DD-PBE0 on HSE06 geometries run on monoclinic ZrO2, Nb_Zr-F_i complex, charge -1, spin 1/2, about C1 symmetry, nucleus: Zr with 7 O at 2.05 to 2.30 Å, 3.38 Å from the atom with the most spin (remark: hardly checked against measurements for such a metal; the isotropic part is numerically unsure by about 3 MHz; the isotropic part lacks core polarization) finished: isotropic ⁹¹Zr HFCC = -5.30 MHz